First-principles data

According to r2SCAN meta-GGA, the Ga2Sn2Bi (100) surface (I4/mmm) (slab thickness = 7.7 Å) (remark: doubtful) has a density of states within about 0.2 eV of the Fermi level of 0.332 states/eV per atom.
According to DFT (PBEsol), the TaW2Mo4 (010) surface (Cm) (slab thickness = 7.9 Å) has a density of states within about 0.2 eV of the Fermi level of 0.944 states/eV per atom.
At the HLE17 level, the Hf2Rh2Au (100) surface (P4/mbm) (slab thickness = 3.7 Å) shows a density of states within about 0.2 eV of the Fermi level of 1.525 states/eV per atom.
According to HSE06 hybrid DFT, the (001) surface of HfTi2Sb (Cmcm) (3.9 Å film) has a density of states within about 0.2 eV of the Fermi level of 1.125 states/eV per atom.
At the DFT (PBEsol) level, a (001) film of Mn3P (about 9 Å thick) (remark: not the ground state; doubtful) shows a density of states within about 0.2 eV of the Fermi level of 0.921 states/eV per atom, a spin polarisation near the Fermi level of -12.15 % and a largest spin moment on one atom of 2.853 μB.
According to HSE06 hybrid DFT, the ZrPt8 (110) surface (I4/mmm) (slab thickness = 11.9 Å) has a density of states within about 0.2 eV of the Fermi level of 0.723 states/eV per atom.
At the r2SCAN meta-GGA level, the (110) surface plane of cobalt ditelluride (CoTe2) (C2/m) (slab thickness = 10.0 Å) shows a density of states within about 0.2 eV of the Fermi level of 0.545 states/eV per atom.
According to r2SCAN meta-GGA, a (100) slab of Zn2In3 (ca. 11 Å thick, outermost indium exchanged for aluminum) (remark: doubtful) has a density of states within about 0.2 eV of the Fermi level of 0.447 states/eV per atom.
At the DFT-LDA level, the Ti4C3Bi (11-20) surface (R-3m) (slab thickness = 6.3 Å) shows a density of states within about 0.2 eV of the Fermi level of 0.694 states/eV per atom.
According to r2SCAN meta-GGA, a (100) slab of CaCo2Si2 (ca. 10 Å thick, outermost cobalt exchanged for palladium) has a density of states within about 0.2 eV of the Fermi level of 0.567 states/eV per atom.
At the r²SCAN+rVV10+SOC level, the Y2Sc2CSb2 (100) surface (I4/mmm) (slab thickness = 11.1 Å) shows a density of states within about 0.2 eV of the Fermi level of 0.839 states/eV per atom.
At the r2SCAN meta-GGA level, the (100) surface of Pd4Au3Sn2 (C2/m) (8.4 Å film) shows a density of states within about 0.2 eV of the Fermi level of 0.425 states/eV per atom.
At the HSEsol level, the TaNi6Cu5 (001) surface (P2/m) (slab thickness = 6.1 Å) (remark: doubtful) shows a density of states within about 0.2 eV of the Fermi level of 0.384 states/eV per atom.
According to r2SCAN meta-GGA, the MoMnGaC (11-20) surface (P-3m1) (slab thickness = 7.4 Å) has a density of states within about 0.2 eV of the Fermi level of 0.519 states/eV per atom, a spin polarisation near the Fermi level of -2.25 % and a largest spin moment on one atom of 3.168 μB.
According to DFT (PBEsol), the Fe5Ni7 (100) surface (C2/m) (slab thickness = 5.3 Å) has a density of states within about 0.2 eV of the Fermi level of 1.149 states/eV per atom, a spin polarisation near the Fermi level of -67.51 % and a largest spin moment on one atom of 2.972 μB.
According to r2SCAN meta-GGA, the Nb5Al (010) surface (Cmmm) (slab thickness = 6.8 Å) has a density of states within about 0.2 eV of the Fermi level of 1.468 states/eV per atom.